Computed values

Task: estimate the r2SCAN meta-GGA result for N on O's site in amorphous In-Zn oxide (In:Zn = 2:1) (charge +1, as N bonded to an O, with O bonded to In at 2.24 Å, In at 2.28 Å, and N bonded to In at 2.14 Å, In at 2.27 Å, In at 2.31 Å) (remark: a learned potential made the glass).
Answer: O-N bond length 1.526 Å, highest harmonic wavenumber of the defect's atoms, with the host held 725 cm-1, Bader charge of that O -0.87 e and Bader charge of that N -0.88 e